{"compound": "H3PO4-induced Ge–Cl bond rupture in Ge(OH)3-Cl in aqueous media", "system": "with 3 extra explicit water molecules and 1 M etchant, via an associative route", "method": "r2SCAN-D4/SMD//B3LYP-D4", "remark": "this method missed its lab check", "G(product complex) − G(separated reactants) at 25 °C [kJ/mol]": 4.2}
{"compound": "fcc gold", "system": "vacancy-assisted diffusion of substitutional Ge on Au sites, path: the lowest for long-range travel", "method": "RPBE", "migration barrier [eV]": 0.36}
{"compound": "one Ar atom on free-standing graphene with a 21.8° tilt boundary of pentagons and heptagons", "system": "at the penetration transition state", "method": "r2SCAN+rVV10", "remark": "bonds of the sheet break open", "harmonic wavenumber ν̃ of the highest-frequency guest mode (rigid membrane) [cm⁻¹]": 553, "2nd highest harmonic normal-mode frequency of the guest with all host atoms fixed [cm⁻¹]": 339, "imaginary frequency νi of the reaction-coordinate mode (fixed membrane) [cm⁻¹]": 163}
{"compound": "amorphous In-Zn oxide (In:Zn = 2:1)", "system": "In atom (neighbours O at 2.12, 2.15, 2.19, 2.20 and 2.25 Å; nearest metal In at 3.17 Å; 4.87 Å from the defect) at an O vacancy (charge +1; the missing O was bonded to 3 In; nearest metals In at 1.9 Å, In at 2.1 Å, In at 2.2 Å, Zn at 3.5 Å and Zn at 3.6 Å)", "method": "DFT (r2SCAN)", "remark": "a learned potential made the glass; the structure isn't a minimum in HSE06; it may ionize in a larger cell; this form is never the stable one in HSE06", "Ns↑ − Ns↓ in the atom's PAW sphere [electrons]": 0.003, "l = 1 projected spin population in the atom's PAW augmentation sphere [electrons]": 0.001, "net spin of d character in the atom's projector augmented-wave sphere [electrons]": 0.000}
{"compound": "gaseous BMe2I", "system": "name: iododimethylborane", "method": "binary-encounter-Bethe (BEB) theory on Hartree-Fock orbitals with an ωB97M-V threshold", "remark": "not checked against measurements", "k_ion (Maxwellian electrons, kBT = 2 eV) [m³/s]": 5.1e-16, "k_ion (Maxwellian electrons, kBT = 3 eV) [m³/s]": 3.7e-15, "k_ion (Maxwellian electrons, kBT = 5 eV) [m³/s]": 2.2e-14, "k_ion (Maxwellian electrons, kBT = 10 eV) [m³/s]": 1e-13}
{"compound": "gas-phase dissociation Zr(NH2)3(NMe2) → Zr(NH2)2(NMe2) + NH2", "method": "r2SCAN-D4//ωB97X-D3(BJ)", "remark": "not checked against measurements", "dissociation energy at 0 K [eV]": 3.99}
{"compound": "α-cristobalite SiO2(101) with 4.9 single silanols per nm²", "system": "C atom (in C4H9AlO; bonded to 3 H and Al) of the adsorbed product of the step O-AlMe(OiPr)* + H → O-AlMe(OCMe2)* + H2 (earlier: AlMe2(OiPr) monomer binds at O-H and loses Me as CH4), coverage 0.61 per nm²", "method": "r2SCAN on r2SCAN+rVV10 geometries", "remark": "the product may have lower forms", "Bader charge on C in the ground state [e]": -0.75, "Bader charge of C with the core hole (hole charge included) [e]": -1.38, "extra electrons in the adsorbate's Bader volumes with the core hole relative to the ground state (overestimate of charge transfer)": 0.09}
{"compound": "third intermediate in the aqueous cleavage of the Si-O bond of Si(OH)3-OAl(OH)2(H2O) (a cluster model of a silicate of Al) by HF", "system": "3 further explicit waters, etchant at 1 mol/L, associative path; at this point: adduct", "method": "ωB97M-V/SMD//B3LYP-D4", "WBI of the Si–O bond to the leaving group": 0.57, "intrinsic atomic orbital partial charge on the central silicon atom [e]": 1.94, "IAO partial charge of the leaving oxygen atom [e]": -0.88, "new-bond Si–F Wiberg index": 0.53}
{"compound": "one Re atom on free-standing graphene with a four-atom vacancy (one C plus its three nearest neighbours removed) whose 6 rim atoms each carry one H", "system": "transition state for permeation through the layer", "method": "r2SCAN+rVV10", "out-of-plane distance from the centre plane of the sheet [angstrom]": 0.10, "q_Bader(Re) [e]": 1.11, "Hirshfeld spin population of Re, N↑ − N↓ [μB]": 1.31, "total spin moment M_tot [μB]": 1, "minimum Re–H distance [angstrom]": 1.63, "minimum Re–C distance [angstrom]": 1.93}
{"compound": "GaAs", "system": "Br atom occupying an As lattice site, q = +2", "method": "DFT (r2SCAN)", "Br-Ga bond length (4 nearest Ga atoms) [angstrom]": 2.79, "spring constant along the Br–Ga axis for each of the 4 nearest Ga atoms [eV/Å²]": 0.1}
{"compound": "the gas-phase dissociative electron attachment e⁻ + MePO3H2 → PO(OH)2⁻ + CH3", "system": "parent molecule: methylphosphonic acid", "method": "B2GP-PLYP-D3(BJ)//ωB97X-D3(BJ)", "remark": "not checked against measurements", "reaction threshold energy from thermochemistry at 0 K [eV]": 1.56}
{"compound": "monoclinic zirconium(IV) oxide", "system": "point defect Ru_Zr, spin-polarized, total moment 0 μB at charge state -2 and 1 μB at charge state -3", "method": "hybrid DFT (HSE06)", "remark": "a lower electronic state was found; one charge is never the lowest (negative U); one vibration describes it poorly; such barriers missed their lab check, and real ones can be far lower", "ΔEb for electron capture, q = -2 (classical, from potential energy curves along the configuration coordinate) [eV]": 0.99}